First-principles data

compound & symmetry & case & theory & remark & result \\
\hline
cristobalite-type BAsO4 & I-4 & interstitial O & r²SCAN with HSE06 band edges & - & trap level E$_t$ − E$_v$ (0/−) 3.87 eV; trap depth E$_c$ − E$_t$ (0/−) 2.99 eV; trap level E$_t$ − E$_v$ (−/2−) 4.90 eV; trap depth E$_c$ − E$_t$ (−/2−) 1.96 eV \\
Pd$_2$AuBi(100) slab & Fm$\bar{3}$m, cubic & AuBi termination above 2 Pd & r²SCAN & - & work function Φ 4.1 eV \\
chalcopyrite BeSiAs$_2$(110) slab & - & BeSiAs$_2$ termination above BeSiAs$_2$ & r²SCAN & - & surface energy γ 1.0 J/m2 \\
CsYCdSe$_3$ & Cmcm, orthorhombic & F incorporated on the Se sublattice, site 8f at 0 0.38 0.54, in the growth that favours it most & r²SCAN+rVV10 with HSE06 band edges & further charges may be stable & formation energy for E$_F$ in the middle of the band gap 1.50 eV \\
Y2ScN3 & Immm & (010) surface, ending in Y2ScN3 over Y2ScN3 & r²SCAN & - & surface energy γ 1.1 J/m2 \\
KCdSb & P4/nmm & K vacancy, in the growth that favours it most & r²SCAN+rVV10 with HSE06 band edges & - & formation energy for E$_F$ in the middle of the band gap 0.46 eV \\
CdRh2O4 & Fd-3m & (100) surface, ending in half a plane of Cd over 2 O & r²SCAN & - & position of filled surface states above the valence band edge 0.43 eV; E$_{CBM}$ − E$_{SS}$ (lowest unoccupied surface state) 0.36 eV; mean of the two principal surface stresses (tension positive) -0.5 N/m \\
K$_3$(SeO$_4$)F & I4/mcm, tetragonal & O monovacancy & r²SCAN with HSE06 band edges & further charges may be stable & photoluminescence linewidth at 300 K for recombination of a conduction-band electron with the defect in charge state +1 0.70 eV \\
SrTe$_2$F$_{10}$ & C2/c, monoclinic & La incorporated on the Sr sublattice & r²SCAN+rVV10 with HSE06 band edges & - & trap level E$_t$ − E$_v$ (+/−) 4.50 eV; trap depth E$_c$ − E$_t$ (+/−) 2.06 eV \\
Ca$_4$InO$_5$(310) slab & I4/m, tetragonal & Ca$_4$InO$_5$ termination above Ca$_4$InO$_5$ & r²SCAN & - & surface energy γ 0.3 J/m2 \\
Ca$_4$MgSi$_2$N$_6$ & Fddd, orthorhombic & Si-on-Mg antisite, in the growth that favours it most & r²SCAN with HSE06 band edges & further charges may be stable & formation energy at the VBM for charge state +2 -1.21 eV; formation energy at the VBM for charge state +1 1.23 eV; formation energy at the VBM for charge state 0 3.56 eV; formation energy at the VBM for charge state -1 6.51 eV; formation energy at the VBM for charge state -2 9.82 eV \\
Pt$_4$B & R$\bar{3}$m, rhombohedral & neutral B monovacancy, B-rich & r²SCAN & - & formation energy before relaxation 1.28 eV; total moment difference (final − initial) 0.0 μ_B \\
Ca$_2$Au(001) slab & Pnma, orthorhombic & Ca termination above Au, Ca and Ca & r²SCAN & - & shift of the outer Ca atoms toward the vacuum, relative to the slab midplane -0.01 angstrom \\
R-Nb$_2$O$_5$ & - & O self-interstitial & HSE & - & trap level E$_t$ − E$_v$ (3+/2+) 0.91 eV; trap depth E$_c$ − E$_t$ (3+/2+) 2.90 eV; trap level E$_t$ − E$_v$ (2+/0) 1.12 eV; trap depth E$_c$ − E$_t$ (2+/0) 2.70 eV; trap level E$_t$ − E$_v$ (0/2−) 2.12 eV; trap depth E$_c$ − E$_t$ (0/2−) 1.70 eV \\
In2SnTe & I-42d & (110) surface, ending in In over SnTe & r²SCAN+rVV10 & - & surface energy γ 0.5 J/m2 \\
Pb$_4$Zr$_3$TiO$_{12}$(010) slab & Cm, monoclinic & a half layer of Pb$_2$Zr$_2$O$_2$ termination above O, from the bulk band edges & HSE & - & E$_{vac}$ − E$_{VBM}$ 5.5 eV \\